Computed values

hexagonal MoSi₂(101̄1) surface reaction SiH₄(ad) + Cl(ad) → SiH₃(ad) + HCl(ad) (Si termination) by RPBE//rev-vdW-DF2 (remark: not checked against measurements) -> reaction energy for separately adsorbed reactants and products 0.47 eV
amorphous Al2O3 with 7.2 OH per nm², reaction O-H* + Mo(NMe2)4 → O-Mo(NMe2)3* + HNMe2 (Mo(NMe2)4 = tetrakis(dimethylamido)molybdenum), 1.11 nm² cell by HSE06-D3(BJ)//r2SCAN+rVV10 (remark: not checked against measurements; a structure isn't fully relaxed; one patch of a glass that a learned potential made; the slab has a lower form) -> ΔE_rxn (separated reactants → adsorbed products) -1.31 eV, desorption energy E_des of the gas-phase product 0.50 eV
amorphous carbon-doped silicon oxide (SiCOH) with a methyl/Si molar ratio of one third (represented by Si₃₀C₁₀O₅₅H₃₀), reaction Si-O + HCl → Si-Cl + H-O of one molecule with one Si-O bond, scission of one 1.65 Å bond chosen for its low-lying transition state, with 3 O and 1 C around the attacked silicon and 2 Si subtending 122° at the leaving oxygen by rev-vdW-DF2 on r2SCAN+rVV10 geometries (remark: the same calculation in r2SCAN+rVV10 missed its lab check on reaction energies; the glass is a bond-switching model) -> energy of reaction from the separated gas molecule and glass, negative when energetically favored 0.22 eV
splitting of molecularly adsorbed N₂ into 2 N adatoms on Al/Ir-terminated IrAl(110) by RPBE//rev-vdW-DF2 (remark: not checked against measurements) -> reaction energy for separately adsorbed reactants and products 1.41 eV
conversion of TiCl₂* and H* to TiCl* and HCl* on the Si-terminated (210) facet of TiSi (unit cell with b < c < a) by rev-vdW-DF2 (remark: this method puts whole depositions too far uphill) -> reaction energy for separately adsorbed reactants and products 2.37 eV
reaction H₂* + Cl* → HCl* + H* on Al/Sc-terminated Al₃Sc(111) by RPBE//rev-vdW-DF2 (remark: not checked against measurements) -> reaction energy for separately adsorbed reactants and products 1.09 eV
HCO* → CH* + O* on Rh(111) already carrying 4.0 × 10¹⁴ C adatoms/cm², simulation cell of 1.01 nm² in the surface plane by rev-vdW-DF2 (remark: not checked against measurements) -> reaction energy for separately adsorbed reactants and products 0.00 eV
clean (0001) facet of Ru, reaction EtSH → C2H5S* + H* (by C-H scission; EtSH = ethanethiol), lateral cell area: 1.01 nm² by r2SCAN+rVV10 (remark: not checked against measurements) -> reaction energy to the adsorbed products relative to the separated reactants (annealed surface) -2.23 eV
amorphous HfO₂ film surface with an areal OH density of 6.7/nm², reaction O-H* + HfCl4 → O-HfCl3* + HCl at a full inhibitor layer of trimethoxy(propyl)silane (bound by Si(nPr)(OMe)3 + H* → SiC5H13O2* + CH4O; 2.5 per nm²), lateral cell area: 1.19 nm² by HSE06-D3(BJ)//r2SCAN+rVV10 (remark: not checked against measurements; one patch of a glass that a learned potential made) -> E(separated products) − E(separated reactants) 0.07 eV
surface reaction N₂H₄(ads) → 2 NH₂(ads) on Mo(110) with 1.7 preadsorbed Cp ligands per nm², simulation cell of 1.75 nm² in the surface plane by optB88-vdW//rev-vdW-DF2 (remark: not checked against measurements) -> reaction energy for separately adsorbed reactants and products -2.83 eV
compacted amorphous SiO₂, reaction Si-O + HF → Si-F + H-O of one molecule with one Si-O bond, single typical site: bond length 1.63 Å, Si under attack with 4 O neighbors, departing O with 2 Si neighbors and a bond angle of 148° by r2SCAN+rVV10 (remark: this method missed its lab check on reaction energies; the glass is a bond-switching model) -> energy of reaction from the separated gas molecule and glass, negative when energetically favored 0.28 eV
decomposition of adsorbed SiClOC(CH₃)(CHC(CH₃)(O)) to adsorbed acetylacetonate and adsorbed SiCl on the silicon-terminated (111) surface of CoSi₂, acac: acetylacetonate by RPBE//rev-vdW-DF2 (remark: not checked against measurements) -> reaction energy for separately adsorbed reactants and products -0.20 eV